Computed values

* GaAlBN3 [P3m1, #156]: GW (G0W0@PBE) calculated energy gap 4.01 eV
* Ga2AlB3N6 [Amm2, #38]: PBE0@PBE calculated energy gap 4.81 eV
* AuInSi [I4mm, #107]: PW91 calculated energy gap 0.00 eV
* YLuSi2O7 [C2, #5], (001)-plane biaxial strain: -0.8%: HSE06@PBE calculated energy gap 6.60 eV